formula & symmetry & system & theory & result \\
\hline
hexagonal Ba2NiO5Zn & P-62m & - & r2SCAN+U & calculated bandgap 1.46 eV \\
NaScMg2Hf2 & P-6m2 & (0001) surface & r2SCAN+rVV10 & vacuum work function 2.07 eV \\
rhombohedral B2BaO6Th & R-3 & - & DFT (PBEsol) & net spin moment 0.00 μ_B/atom \\
orthorhombic F5Mo2O4Rb & Imm2 & (010) face & r2SCAN+rVV10 & E_vac − E_VBM (semilocal DFT) 9.19 eV; semi-local DFT electron affinity (EA) 5.81 eV \\